DFT results

Na2Si2O5 glass, reaction Na-O + H2 → Na-H + H-O of one molecule with one Na-O bond, lowest located in a site search for this bond type by rev-vdW-DF2 on r2SCAN+rVV10 geometries (remark: barely checked against measurements; a learned potential made the glass; probably about 0.2 eV too low, to judge by coupled cluster on molecules; the search is unsure in glasses with a metal; the attacked bond doesn't fully break) -> transition-state energy (relative to the free gas and the empty glass) 1.04 eV
a single Ta adatom at an A step (with a square microfacet) of Ir(111) by transition-state theory on RPBE with r2SCAN+rVV10's prefactor (remark: the same calculation in r2SCAN+rVV10 missed its lab check on barriers) -> rate per path of descending the step by a hop (25 °C) 4e-08 s⁻¹, rate per path of descending the step by a hop (100 °C) 0.00039 s⁻¹, rate per path of descending the step by a hop (250 °C) 14 s⁻¹, rate per path of descending the step by a hop (400 °C) 4700 s⁻¹
an O vacancy with added F near the interface of amorphous La2O3 on amorphous HfO2, 0.5 Å into the amorphous HfO2 from interface 1 by HSE06 (remark: one site in one model; not checked against measurements) -> binding energy (positive if bound) relative to interstitial F 5.8 Å into the amorphous HfO2 (Fermi level at the CBM of amorphous La2O3) -0.93 eV
H transfer to the surface (Si2H6* → SiH3SiH2* + H*) on the Si-terminated Mo3Si(110) slab with a preadsorbed I layer of 5.9 atoms nm⁻², slab area 1.35 × 10⁻¹⁴ cm² per cell by rev-vdW-DF2 (remark: this method missed its lab check on clean surfaces' barriers; getting through the layer probably has a higher barrier) -> reverse activation barrier from the separately adsorbed products 0.32 eV, energy of the transition state relative to the gas-phase reactant 0.16 eV
the transition state of the gas-phase protolysis YCp3 + CH3OH → Y(CH3O)Cp2 + CpH, singlet path by ωB97X-D3(BJ) -> H-C distance (forming bond) 1.32 Å, H-C Mayer bond order (forming bond) 0.56
hydrogenated amorphous silicon-carbon alloy (a-SiC:H) with 42 at.% H (model composition Si40C44H60), reaction Si-C + HBr → Si-Br + H-C of one molecule with one Si-C bond, at one 1.89 Å bond picked for a low product, with the attacked Si bonded to 4 C, and the leaving C to 1 H and 3 Si at angles of 84°, 113° and 116° to the bond, with the molecule beside it, before it reacts by r2SCAN+rVV10 (remark: the glass is a bond-switching model) -> distance from the attacked Si to the leaving C 1.89 Å, distance from the attacked Si to the molecule's Br 5.75 Å, distance from the molecule's Br to the transferred H 1.43 Å, distance from the leaving C to the transferred H 5.65 Å
alpha-aluminium oxide (R-3c, no. 167), (Ca_Al + Ge_Al) complex, charge 0, atom: O with 2 Al at 1.84 to 1.89 Å, 1 Ge at 1.92 Å and 1 Ca at 2.33 Å, 1.9 Å from the defect by PBEsol ΔSCF on r2SCAN geometries (remark: such values missed their lab check) -> core-level O 1s binding-energy shift (relative to the perfect crystal) -0.16 eV
extra hydrogen atom in an interstitial position near the SiO2/SiC(11-20) boundary (4H polytype), 6.8 Å from interface 1 inside 4H-SiC, 1 C + 1 Si bonds in charge state +1, 4 Si bonds in charge state -1 by TASK (remark: one site in one model; a metastable level in HSE06; the same calculation in HSE06 missed its lab check) -> transition level above valence band of 4H-SiC (+1/0) 2.24 eV
rutile stannic oxide (P42/mnm, no. 136), (F_O + N_O) complex, charge +1, spin 1/2, about C2v symmetry, nucleus: O with 3 Sn at 2.07 Å, 2.94 Å from the atom with the most spin, mean of 4 alike by r2SCAN on HSE06 geometries (remark: in a test radical the isotropic part was over 25% off the all-electron value) -> isotropic ¹⁷O hyperfine coupling a -0.36 MHz, axial ¹⁷O hyperfine coupling b (A∥ = a + 2b) -1.92 MHz
hydroxylated In2O3 (bixbyite) (111), 3.4 bridging OH/nm^2, reaction O-H* + SnI4 → O-SnI3* + HI (first ligand exchange), slab model with a 1.78 nm² lateral cell by rev-vdW-DF2//r2SCAN+rVV10 (remark: not checked against measurements) -> adsorption energy before reaction (negative if bound) -1.27 eV, reaction energy (from the separated reactants to the separated products) 0.26 eV, reaction energy (from the separated reactants to the separated products, at the best site found) -0.08 eV, reaction energy (from the separated reactants to the adsorbed products, before desorption) -0.08 eV, desorption energy of the gaseous product 0.34 eV
ZnSe (F-43m) with P on 1.56% of the Se sites (3.4×10²⁰ cm⁻³), periodic array of neutral dopants, at the undoped r2SCAN lattice, no spin-orbit coupling by r²SCAN (remark: the same calculation in HSE06 missed its lab check) -> rise of the absorption edge 0.122 eV, optical effective mass of the holes 0.785 m_e, unscreened plasma energy 0.777 eV
the gas-phase dissociative ionization e⁻ + Hf(NMe2)3(NSi2H6) → Hf(NMe2)2(NSi2H6)⁺ (rearranged) + NMe2 + 2 e⁻ by PBE0-D3(BJ)//ωB97X-D3(BJ) (remark: not checked against measurements) -> thermochemical threshold energy at 0 K 8.98 eV